DFT results

InGaZnO4 in a low-density amorphous state at 5.24 g/cm³, O atom (bonded to 1 In, 1 Ga and 1 Zn; 2.41 Å from the defect) at an O vacancy holding one H (charge -1; as H on metal; the missing O was bonded to 1 In and 2 Zn; nearest metals In at 1.7 Å, Zn at 1.8 Å, Zn at 1.9 Å, Zn at 2.5 Å and Zn at 3.2 Å); HSE06 on r2SCAN geometries (remark: such values missed their lab check; a learned potential made the glass; metals trap two of the electrons, and in HSE06 such forms are almost never as stable as charge +1); ¹⁷O quadrupole coupling constant (C_Q) 5.03 MHz